Task: estimate the DFT-r2SCAN result for tantalum molybdenum carbide (Ta4MoC5) in No. 87.
Answer: enthalpy of formation -0.53 eV/atom

Task: estimate the DFT-r2SCAN result for barium nickel nitride (BaNiN) in No. 131.
Answer: enthalpy of formation -0.52 eV/atom